Computed values

compound & symmetry & theory & result \\
\hline
Mg(SO3F)2·4H2O & C2/m & r²SCAN+rVV10 & computed direct band gap 6.21 eV \\
K2CuBi & Cmcm & HSEsol & computed direct band gap 1.55 eV; mass density 4.37 g/cm^3; decomposition energy ΔEd (compound minus competing phases) 23 meV per atom \\